{"formula": "VGa", "sg": "Cmmm", "xc": "HSE06 hybrid DFT", "calculated band gap [eV]": 0.00, "lab value": "VGa (phase not stated): band gap = 0 eV (a metal, no gap)"}
{"formula": "SnO", "sg": "P63mc", "xc": "DFT-LDA", "remark": "without LO-TO splitting", "top optical phonon [cm⁻¹]": 537}
{"formula": "LuCaNaH6", "sg": "P-6", "xc": "PBEsol+SOC", "hole mass (harmonic mean over directions) [m_e]": 1.556}
{"formula": "CaPdO3", "sg": "P6322", "xc": "HSE06 hybrid DFT", "energy of formation [eV per atom]": -1.50}
{"formula": "ordered In0.5Ga0.5YN2", "sg": "R3m", "case": "uniaxial strain ∥ [11-20]: +2.4%", "xc": "r2SCAN meta-GGA", "remark": "doubtful", "static permittivity": 13.6}
{"formula": "ordered CdS0.5Te0.25Se0.25", "sg": "I-4m2", "xc": "optB88-vdW", "density of states within about 0.4 eV of the Fermi level [states/eV per atom]": 0.350, "highest zone-centre vibration of the computed cell [cm⁻¹]": 236.0}
{"formula": "Au2KP2", "sg": "I4/mmm", "xc": "r2SCAN+SOC", "density of states within about 0.2 eV of the Fermi level [states/eV per atom]": 0.243}
{"formula": "ordered Rb0.5K0.5ZnAs", "sg": "P-3m1", "xc": "DFT (PBEsol)", "bulk modulus [GPa]": 36}
{"formula": "CsAuTe3", "sg": "C2/c", "xc": "DFT (PBEsol)", "volume [Å³ per atom]": 36.0}
{"formula": "In2AgLiS4", "sg": "I-4", "xc": "AM05", "energy of formation [eV per atom]": -0.71}
{"formula": "SnZr2S6", "sg": "C2/m", "xc": "SevenNet-l3i5+D3(BJ) (machine-learned potential)", "volume [Å³ per atom]": 22.1}
{"formula": "TaIrCu", "sg": "Imm2", "xc": "SOGGA", "density of states within about 0.2 eV of the Fermi level [states/eV per atom]": 0.525, "mean Fermi velocity [10⁵ m/s]": 4.662, "Drude plasma energy (mean over directions) [eV]": 4.878, "resistivity times mean free path, ρλ (mean over directions) [10⁻¹⁶ Ω m²]": 11.02}
{"formula": "AlPSeS2", "sg": "C2/m", "xc": "HLE16", "remark": "doubtful", "hole mass (harmonic mean over directions) [m_e]": 0.698}
{"formula": "PbGe3", "sg": "I-42d", "xc": "PET-OMAD-S (machine-learned potential)", "shear modulus (Hill average) [GPa]": 23.30, "Young's modulus (Hill average) [GPa]": 60.29, "elastic constant C11 [GPa]": 71.38, "elastic constant C12 [GPa]": 36.87, "elastic constant C13 [GPa]": 38.35, "elastic constant C33 [GPa]": 69.36}
{"formula": "LiGeP", "sg": "P3m1", "xc": "DFT (PBEsol)", "remark": "doubtful: two programs disagree under PBEsol", "static permittivity": 24.6}
{"formula": "ZrGeO4", "sg": "C2221", "xc": "DFT (PBEsol)", "remark": "doubtful", "hole mass (harmonic mean over directions) [m_e]": 2.894}